tetragonal Ru₂ZrSiGe (I4mm); MACE-MPA-0 (machine-learned potential); formation energy: -0.6 eV per atom
CuNb2Se6 (C2/m), sheet, 1 layer; rVV10; workfunction: 5.2 eV